* tetragonal MoSi2 in I4/mmm, no. 139, Nb_Si center: DFT (r2SCAN) (remark: not checked against measurements; may not be converged with the cell's size) solution energy (against bulk Nb and bulk Si) 2.48 eV
* HfZrO4 in Pc, La on Hf's site next to Mg on Hf's site, polar orthorhombic phase, Hf and Zr in alternate (001) planes, charge 0, spin 1/2, about C1 symmetry, nucleus: O with 2 Zr at 2.03 to 2.04 Å and 1 La at 2.36 Å, 2.61 Å from the atom with the most spin: hybrid DFT (HSE06) (remark: a lower, rearranged state exists) net p spin on the atom (in its PAW sphere) 0.026 electrons
* Hf(NH)Br4(ad) → Hf(HBr)NBr3(ad) on HfN(100) (Hf/N-terminated): rev-vdW-DF2 (remark: this method puts whole depositions too far uphill) reaction energy (each species adsorbed separately) 2.23 eV
* bare monoclinic HfO2(001), C atom (in C6H16NSi; bonded to 3 H and C; one of 4 alike) of reacted SiH3(NiPr2) (split into C6H16NSi (on Hf and O) and H (on Hf)), coverage 0.95 per nm²: HSE06 ΔSCF on r²SCAN+rVV10 geometries (remark: its lab check passed, but had no case like this; the surface is metastable, as it has a lower form; other products may be lower) core-level C 1s binding energy (from the vacuum level of the adsorbate-free surface, calibrated to one measured line) 290.29 eV
* amorphous In-Zn mixed oxide with a molar In-to-Zn ratio of 2:1, O atom (bonded to 4 In; 2.04 Å from the defect) at an O vacancy (charge +2; the missing O was bonded to 3 In; nearest metals In at 1.9 Å, In at 2.2 Å, In at 2.5 Å, In at 3.0 Å and In at 3.2 Å): DFT (r2SCAN) (remark: not checked against measurements; a learned potential made the glass; without the cell's charged background, about 0.2 eV higher per unit of positive charge; with the core hole its sign may differ) initial-state O 1s binding-energy shift (relative to its element's mean in the defect-free film) 0.16 eV, initial-state O 1s binding-energy shift (relative to the same atom without the defect) -0.25 eV
* gaseous PMe2Ph, name: dimethyl(phenyl)phosphine: CCSD(T)//ωB97X-D3(BJ) (remark: not checked against measurements) vertical ionization energy 8.21 eV, adiabatic ionization energy 7.52 eV
* amorphous In-Ga mixed oxide with a molar In-to-Ga ratio of 2:1, Ga atom (bonded to 4 O at 1.82 to 1.92 Å), sample 3, generated by quenching, no defect introduced: DFT (r2SCAN) (remark: such values missed their lab check; a learned potential made the glass) quadrupole coupling C_Q of ⁷¹Ga 20.6 MHz, field-gradient asymmetry η 0.24
* short-circuited Ru(0001)/ZrO2(111)/Ru(0001) capacitor with a polar Pca2_1 film, 6 cation planes thick, hcp Ru strained to fit the film, abrupt single-domain model, polarization counted from cubic fluorite, with 1 O added for each outermost cation at its top interface, polarized away from the top interface: TASK on r²SCAN+rVV10 geometries (remark: not checked against measurements) out-of-plane electric field in the film (negative if it opposes the polarization) -4.5 MV/cm